formula	space group	functional	shear modulus of elasticity [GPa]	modulus of elasticity [GPa]	Poisson ratio	density [g/cm3]	B [GPa]	universal anisotropy index A^U
Y2CoSi2	C2/m, No. 12	r2SCAN	69.5	169	0.22	5.15	98.5	0.19
LiSbO3	Pnna, No. 52	r2SCAN	70.8	177	0.25	5.42	110	0.56
Y3FeAl3Ge2	P-62m, No. 189	r2SCAN	71.8	170	0.19	5.19	89.5	0.31
WMnIr6	P-6m2	r2SCAN	178	453	0.27	20.3	333	0.17
MnWMoO6	Pc, No. 7	r2SCAN+U	80.9	212	0.31	6.87	184	1.3
Pd5Cu	Cmmm, No. 65	r2SCAN	53.2	145	0.36	11.4	177	1.3
ordered CaIrIn0.5Ga1.5	Cm, No. 8	r2SCAN	28.7	75.4	0.31	8.17	63.8	2.7
La5Zn2O2	Ima2, No. 46	r2SCAN+rVV10	18.0	48.9	0.36	6.09	59.0	0.69
SrIr2SnSb	P4/nmm, No. 129	r2SCAN	40.9	110	0.35	10.8	120	0.12
Pt2GaSi2	P63/mmc	r2SCAN	51.9	141	0.36	10.5	165	2.1
BiTiSe2	C2/c	r2SCAN	17.8	48.3	0.36	6.92	54.9	5.7
LaMnAl11	C2/m, No. 12	r2SCAN	46.6	118	0.26	3.64	82.1	0.31